Formula  Case  Functional  Remark  Result
In-Ga-Zn oxide (amorphous, 3:1:1 metal atomic ratio)  In atom (bonded to 5 O; 3.67 Å from the defect) at an O vacancy holding two H (charge 0; as two H on metals; the missing O was bonded to 3 In and 1 Ga; nearest metals Ga at 1.8 Å, In at 2.3 Å, In at 2.7 Å, In at 2.7 Å and In at 3.4 Å)  r2SCAN meta-GGA  not checked against measurements; a learned potential made the glass; with the core hole its sign may differ  initial-state In 1s binding energy relative to the average for indium in the defect-free film 0.22 eV; change in the atom's initial-state In 1s binding energy on introducing the defect 0.10 eV
beta-PdBi  r2SCAN-relaxed structure, b < a < c  LAK + Boltzmann transport with a constant mean free path  not checked against measurements  orbital contribution to the transverse MR ratio (3-axis avg., B·λ = 100 T·nm) 2.7 %; orbital contribution to the transverse MR ratio (3-axis avg., B·λ = 1000 T·nm) 53 %; orbital Δρ/ρ (B ∥ I, three-axis average, Bℓ = 100 T nm) 1.1 %; orbital Δρ/ρ (B ∥ I, three-axis average, Bℓ = 1000 T nm) 16 %
HfO2 on In3GaZn2O8 (both amorphous)  mean line of the regular O atoms inside the amorphous In3GaZn2O8 in a stack  PBEsol on HSE06 geometries  one small model of the interface  standard deviation of the site-resolved initial-state O 1s XPS shifts 0.30 eV
gas-phase reaction La(OiPr)3 → La(OiPr)2 + OiPr  -  ωB97M(2)//PBE0-D3(BJ)  not checked against measurements  bond strength as the dissociation enthalpy at T = 298 K 448.8 kJ/mol
amorphous HfO2 with 6.7 OH per nm²  reaction O-H* + HfCp2Me2 → O-Hf(C5H5)Me2* + CpH (HfCp2Me2 = bis(cyclopentadienyl)dimethylhafnium) at a full inhibitor layer of trimethoxy(propyl)silane (bound by Si(nPr)(OMe)3 + H* → SiC5H13O2* + CH4O; 2.5 per nm²), less one molecule per cell,, 1.19 nm² cell, gas at 10 Pa  transition-state theory on ωB97M-V//r²SCAN+rVV10  not checked against measurements; from a constrained structure, not a true saddle; one patch of a glass that a learned potential made; with estimated vibrations  log10 of the site-normalised net rate (s⁻¹) at 150 °C, parallel reactions not considered -26.6; log10 of the site-normalised net rate (s⁻¹) at 250 °C, parallel reactions not considered -22.0; log10 of the site-normalised net rate (s⁻¹) at 350 °C, parallel reactions not considered -18.9
amorphous InGaZnO4 of low density (5.53 g/cm³)  O atom (bonded to 1 In, 1 Ga and 2 Zn; 3.21 Å from the defect) at an O vacancy holding one H (charge +1; as H on metal; the missing O was bonded to 3 Ga and 1 Zn; nearest metals Ga at 2.1 Å, Zn at 2.2 Å, Ga at 2.4 Å, Ga at 2.5 Å and Ga at 3.1 Å)  LAK on r²SCAN geometries  such values missed their lab check; a learned potential made the glass; the structure isn't a minimum in HSE06  C_Q(¹⁷O) 2.00 MHz
perovskite SrTiO3 with 1 Hf for Ti in 8 formula units  stress-free, space group R3, pseudocubic axes a ≤ b ≤ c, single domain at 0 K and fixed strain  DFT-LDA  the same calculation in r2SCAN+rVV10 missed its lab check; the cell is polar, so this may be a frozen ferroelectric's response; omits the quantum motion that keeps real SrTiO3 non-polar  isotropic average of the static dielectric tensor 128; static κ along the a axis 128; εb(0) 128; static εr along c 128
splitting of a free POCl3 molecule into neutral PCl3 and O fragments  -  B2GP-PLYP-D3(BJ)//ωB97X-D3(BJ)  not checked against measurements  dissociation energy at 0 K 5.20 eV
process e⁻ + Nb(SH)4 → Nb(SH)3 + SH⁻ (dissociative attachment, gas phase)  -  PBE0-D3(BJ)//ωB97X-D3(BJ)  not checked against measurements  Eth (thermochemical, 0 K) 1.29 eV
Sn segregated at the Σ5 (210)[001] symmetric tilt grain boundary in fcc Rh  most stable site, solute coverage of 1 atom per 0.81 nm²  r2SCAN meta-GGA  -  closest Sn-Rh separation at the solute atom 2.81 Å; net Bader charge of the Sn solute 0.78 e; Voronoi atomic volume of segregated Sn 16.9 Å3
gaseous IrF5  name: iridium pentafluoride  B2GP-PLYP-D3(BJ)//ωB97X-D3(BJ)  -  E_elec(S = 2) − E_elec(S = 1) 0.27 eV
In-Ga-Zn oxide (amorphous, 2:1:3 metal atomic ratio)  O atom (bonded to 1 In and 3 Ga at 1.86 to 2.33 Å), pristine, quenched model 1  HSE06 on r²SCAN geometries  such values missed their lab check; a learned potential made the glass; the sign means little, as η is near 1  C_Q(¹⁷O) 2.71 MHz